Mn2Ca3Li4N6 in C2/m, no. 12
functional: DFT-r2SCAN
dNN(Mn–N): 1.77 Å
dNN(Li–N): 1.98 Å
dNN(Ca–N): 2.42 Å

HgSn2Br6 in C2/m
functional: r2SCAN+rVV10
dNN(Hg–Br): 2.68 Å
dNN(Sn–Br): 2.78 Å

ZnAuZr in P63/mmc, no. 194
functional: DFT-r2SCAN
dNN(Au–Zn): 2.64 Å
minimum Zr–Zr interatomic distance: 2.91 Å

In3ZrY12 in P4/mmm, no. 123
functional: DFT-r2SCAN
dNN(Y–In): 3.43 Å
minimum Y–Y interatomic distance: 3.44 Å
dNN(Y–Zr): 3.45 Å

FeMg2EuH8 in P-3m1, no. 164
functional: DFT-r2SCAN
dNN(Fe–H): 1.56 Å
dNN(Mg–H): 1.91 Å
dNN(Eu–H): 2.58 Å

SrCa2 in I4/mmm
functional: DFT-r2SCAN
minimum Ca–Ca interatomic distance: 3.92 Å
minimum Sr–Sr interatomic distance: 4.07 Å

Sr3In3Sn8 in Immm
functional: DFT-r2SCAN
dNN(In–Sn): 3.02 Å
minimum Sn–Sn interatomic distance: 3.02 Å
dNN(Sr–In): 3.41 Å
dNN(Sr–Sn): 3.66 Å

Bi2SnPd7P2 in I4/mmm, no. 139
functional: DFT-r2SCAN
dNN(Pd–P): 2.30 Å
dNN(Pd–Sn): 2.79 Å
dNN(Pd–Bi): 2.84 Å

Sc6SiBi2 in P-62m, no. 189
functional: DFT-r2SCAN
dNN(Sc–Si): 2.74 Å
dNN(Sc–Bi): 2.99 Å

GaCuCaSr in Amm2, no. 38
functional: DFT-r2SCAN
dNN(Cu–Ga): 2.40 Å
dNN(Ca–Ga): 3.08 Å
dNN(Sr–Cu): 3.13 Å

UNa2F6 in P321, no. 150
functional: r2SCAN+U
dNN(U–F): 2.23 Å
dNN(Na–F): 2.27 Å

ScCo4In in F-43m
functional: DFT-r2SCAN
minimum Co–Co interatomic distance: 2.43 Å
dNN(Co–In): 2.87 Å
dNN(Sc–Co): 2.87 Å

Bi3Li2KS6 in C2/m, no. 12
functional: DFT-r2SCAN
dNN(Li–S): 2.56 Å
dNN(Bi–S): 2.62 Å
dNN(K–S): 3.03 Å

AgSr2Ba in Cmcm, no. 63
functional: DFT-r2SCAN
dNN(Sr–Ag): 3.35 Å
dNN(Ba–Ag): 3.40 Å

Ir2Tb3Ge3 in Cmcm, no. 63
functional: DFT-r2SCAN
dNN(Ir–Ge): 2.48 Å
dNN(Tb–Ir): 2.99 Å
dNN(Tb–Ge): 3.00 Å

Mo2Rh9Zn in P4/mmm
functional: DFT-r2SCAN
dNN(Mo–Rh): 2.61 Å
minimum Rh–Rh interatomic distance: 2.68 Å
dNN(Rh–Zn): 2.70 Å

PuBaLiO5 in C2/c, no. 15
functional: DFT-r2SCAN
dNN(Pu–O): 1.92 Å
dNN(Li–O): 2.00 Å
dNN(Ba–O): 2.58 Å

LiInC2N4 in Pbcn, no. 60
functional: DFT-r2SCAN
dNN(C–N): 1.21 Å
dNN(In–N): 2.21 Å
dNN(Li–N): 2.23 Å

Bi5Au3Sb in P31m, no. 157
functional: r2SCAN+rVV10
dNN(Au–Sb): 2.76 Å
dNN(Au–Bi): 2.85 Å

GaCu2AgTe4 in I-42m, no. 121
functional: r2SCAN+rVV10
dNN(Cu–Te): 2.54 Å
dNN(Ga–Te): 2.62 Å
dNN(Ag–Te): 2.72 Å

In16Ni3Ca4 in P4/mmm, no. 123
functional: DFT-r2SCAN
dNN(Ni–In): 2.55 Å
minimum In–In interatomic distance: 2.90 Å
dNN(Ca–In): 3.27 Å

Pu2BaK2O7 in I4/mmm, no. 139
functional: DFT-r2SCAN
dNN(Pu–O): 1.95 Å
dNN(K–O): 2.65 Å
dNN(Ba–O): 2.94 Å

TaLaN3 in P21/c, no. 14
functional: DFT-r2SCAN
minimum N–N interatomic distance: 1.46 Å
dNN(Ta–N): 1.98 Å
dNN(La–N): 2.47 Å

copper(I) tetrafluoroborate in P21/c, no. 14
functional: DFT-r2SCAN
dNN(B–F): 1.38 Å
dNN(Cu–F): 1.94 Å

CuSrKI4 in P21/m, no. 11
functional: r2SCAN+rVV10
dNN(Cu–I): 2.59 Å
dNN(Sr–I): 3.24 Å
dNN(K–I): 3.44 Å

BiCa2K2P in P4mm, no. 99
functional: r2SCAN+rVV10
dNN(Ca–P): 2.91 Å
dNN(Ca–Bi): 3.16 Å
dNN(K–Bi): 3.39 Å
dNN(K–P): 3.44 Å

C18H15IO2S in P21, no. 4
functional: r2SCAN+rVV10
dNN(C–H): 1.08 Å
dNN(C–O): 1.22 Å
minimum C–C interatomic distance: 1.36 Å
dNN(C–S): 1.72 Å
dNN(C–I): 2.10 Å

Rh3CrSr8O16 in I-42m, no. 121
functional: DFT-r2SCAN
dNN(Cr–O): 1.88 Å
dNN(Rh–O): 1.95 Å
dNN(Sr–O): 2.44 Å

Sr4Nb2O9 in P1
functional: DFT-r2SCAN
dNN(Nb–O): 1.81 Å
dNN(Sr–O): 2.38 Å

Ru2MnAl in P4/mmm
functional: DFT-r2SCAN
dNN(Ru–Al): 2.58 Å
dNN(Ru–Mn): 2.58 Å

Rh2Cs3O4 in Cmcm, no. 63
functional: DFT-r2SCAN
dNN(Rh–O): 1.99 Å
dNN(Cs–O): 2.92 Å

C3H4EuN4O3 in P21/c, no. 14
functional: r2SCAN+rVV10
dNN(N–H): 1.01 Å
dNN(C–N): 1.19 Å
dNN(C–O): 1.21 Å
dNN(Eu–O): 2.53 Å